Simulation summary

When CrB2O6 (Ibam) is calculated with r²SCAN+SOC, the valence spin splitting is 0.00 meV, the valence spin splitting coefficient α is 0.00 eV Å, the conduction spin splitting is 0.00 meV and the conduction spin splitting coefficient α is 0.00 eV Å.
We ran r²SCAN+SOC on SrYCoO₄ (Aem2, #39) and found that its valence spin splitting is 7 meV, its conduction spin splitting is 0.00 meV and its conduction spin splitting coefficient α is 0.05 eV Å.
When Sr2LaPaAs4 (P2/m) is calculated with r²SCAN+SOC, the valence spin splitting is 0.00 meV, the valence spin splitting coefficient α is 0.00 eV Å, the conduction spin splitting is 0.00 meV and the conduction spin splitting coefficient α is 0.00 eV Å.
When Li₄PoO₅ (P1̄, #2) is calculated with r²SCAN+SOC, the valence spin splitting is 0.00 meV, the valence spin splitting coefficient α is 0.00 eV Å, the conduction spin splitting is 0.00 meV and the conduction spin splitting coefficient α is 0.00 eV Å.
When Mg2BN2Cl (Pbca) is calculated with r²SCAN+SOC, the valence spin splitting is 0.00 meV, the valence spin splitting coefficient α is 0.00 eV Å, the conduction spin splitting is 0.00 meV and the conduction spin splitting coefficient α is 0.00 eV Å.
We ran r²SCAN+SOC on Rb₂AgH₃ (Fmmm, #69) and found that its valence spin splitting is 0.00 meV, its valence spin splitting coefficient α is 0.00 eV Å, its conduction spin splitting is 0.00 meV and its conduction spin splitting coefficient α is 0.00 eV Å.
We ran r²SCAN+SOC on C₁₃H₁₁NOS (P2₁, #4) and found that its valence spin splitting is 0.00 meV and its conduction spin splitting is 0.00 meV.
When hafnium zirconate (HfZrO₄) (P1̄, #2) is calculated with r²SCAN+SOC, the valence spin splitting is 0.00 meV, the valence spin splitting coefficient α is 0.00 eV Å, the conduction spin splitting is 0.00 meV and the conduction spin splitting coefficient α is 0.00 eV Å.
We ran r²SCAN+SOC on Sn(CH₃)₂(SCN)₂ (Pmmn, #59) and found that its valence spin splitting is 0.00 meV, its valence spin splitting coefficient α is 0.00 eV Å, its conduction spin splitting is 0.00 meV and its conduction spin splitting coefficient α is 0.00 eV Å.
We ran r²SCAN+SOC on K₃Nb₂S₁₁ (C2/c, #15) and found that its valence spin splitting is 0.00 meV, its valence spin splitting coefficient α is 0.00 eV Å, its conduction spin splitting is 0.00 meV and its conduction spin splitting coefficient α is 0.00 eV Å.
When Ca11InSb9 (Iba2) is calculated with r²SCAN+SOC, the valence spin splitting is 8 meV and the conduction spin splitting is 6 meV.
We ran r²SCAN+SOC on BaAg₂Pa₂S₇ (I4/mmm, #139) and found that its valence spin splitting is 0.00 meV, its valence spin splitting coefficient α is 0.00 eV Å, its conduction spin splitting is 0.00 meV and its conduction spin splitting coefficient α is 0.00 eV Å.
When Ca₃CdS₄ (P4/mmm, #123) is calculated with r²SCAN+SOC, the valence spin splitting is 0.00 meV, the valence spin splitting coefficient α is 0.00 eV Å, the conduction spin splitting is 0.00 meV and the conduction spin splitting coefficient α is 0.00 eV Å.
When tsumgallite (gallium oxide hydroxide) is calculated with r²SCAN+SOC, the valence spin splitting is 0.00 meV, the valence spin splitting coefficient α is 0.00 eV Å, the conduction spin splitting is 0.00 meV and the conduction spin splitting coefficient α is 0.00 eV Å.
When magnesium diselenite (MgSe₂O₅) (Pbcn, #60) is calculated with r²SCAN+SOC, the valence spin splitting is 0.00 meV, the valence spin splitting coefficient α is 0.00 eV Å, the conduction spin splitting is 0.00 meV and the conduction spin splitting coefficient α is 0.00 eV Å.
We ran r²SCAN+SOC on NH4RbSO4 (Pnma) and found that its valence spin splitting is 0.00 meV, its valence spin splitting coefficient α is 0.00 eV Å, its conduction spin splitting is 0.00 meV and its conduction spin splitting coefficient α is 0.00 eV Å.
We ran r²SCAN+SOC on Ag₅BiF₈ (I4̄, #82) and found that its valence spin splitting is 13 meV and its conduction spin splitting is 0.00 meV.
We ran r²SCAN+SOC on RbCeVO₅ (C2/c, #15) and found that its valence spin splitting is 0.00 meV, its valence spin splitting coefficient α is 0.00 eV Å, its conduction spin splitting is 0.00 meV and its conduction spin splitting coefficient α is 0.00 eV Å.
When orthorhombic silver gallium disulfide is calculated with r²SCAN+SOC, the valence spin splitting is 6 meV, the valence spin splitting coefficient α is 0.09 eV Å and the conduction spin splitting is 0.00 meV.
We ran r²SCAN+SOC on Fr5AgO2Te (P4/mmm) and found that its valence spin splitting is 0.00 meV, its valence spin splitting coefficient α is 0.00 eV Å, its conduction spin splitting is 0.00 meV and its conduction spin splitting coefficient α is 0.00 eV Å.
When BaRuO5 (R-3c) is calculated with r²SCAN+SOC, the valence spin splitting is 0.00 meV, the valence spin splitting coefficient α is 0.00 eV Å, the conduction spin splitting is 0.00 meV and the conduction spin splitting coefficient α is 0.00 eV Å.
We ran r²SCAN+SOC on SrGa₂I₆ (R3, #146) and found that its valence spin splitting is 37 meV, its valence spin splitting coefficient α is 0.23 eV Å and its conduction spin splitting is 14 meV.
When KN₂SO₂F₅ (P2₁/m, #11) is calculated with r²SCAN+SOC, the valence spin splitting is 0.00 meV, the valence spin splitting coefficient α is 0.00 eV Å, the conduction spin splitting is 0.00 meV and the conduction spin splitting coefficient α is 0.00 eV Å.
When RbYBe₂F₈ (C2/m, #12) is calculated with r²SCAN+SOC, the valence spin splitting is 0.00 meV, the valence spin splitting coefficient α is 0.00 eV Å, the conduction spin splitting is 0.00 meV and the conduction spin splitting coefficient α is 0.00 eV Å.
We ran r²SCAN+SOC on LiVTe₃O₁₂ (P2, #3) and found that its valence spin splitting is 0.00 meV and its conduction spin splitting is 0.00 meV.
When RbLi2SeCl (I4mm) is calculated with r²SCAN+SOC, the valence spin splitting is 11 meV and the conduction spin splitting is 0.00 meV.
We ran r²SCAN+SOC on MgP₂ (Pna2₁, #33) and found that its valence spin splitting is 0.00 meV and its conduction spin splitting is 1 meV.
When Ag3PS3 (R3c) is calculated with r²SCAN+SOC, the valence spin splitting is 0.00 meV, the conduction spin splitting is 0.00 meV and the conduction spin splitting coefficient α is 0.06 eV Å.
When AcScGa₂O₆ (R3̄, #148) is calculated with r²SCAN+SOC, the valence spin splitting is 0.00 meV, the valence spin splitting coefficient α is 0.00 eV Å, the conduction spin splitting is 0.00 meV and the conduction spin splitting coefficient α is 0.00 eV Å.
When Na₄ZnAs₂ (R3̄m, #166) is calculated with r²SCAN+SOC, the valence spin splitting is 0.00 meV, the valence spin splitting coefficient α is 0.00 eV Å, the conduction spin splitting is 0.00 meV and the conduction spin splitting coefficient α is 0.00 eV Å.
When Rb2ZnSeS (P21/m) is calculated with r²SCAN+SOC, the valence spin splitting is 0.00 meV, the valence spin splitting coefficient α is 0.00 eV Å, the conduction spin splitting is 0.00 meV and the conduction spin splitting coefficient α is 0.00 eV Å.
We ran r²SCAN+SOC on C₁₂H₁₆B₂Mg (P2₁/c, #14) and found that its valence spin splitting is 0.00 meV, its valence spin splitting coefficient α is 0.00 eV Å, its conduction spin splitting is 0.00 meV and its conduction spin splitting coefficient α is 0.00 eV Å.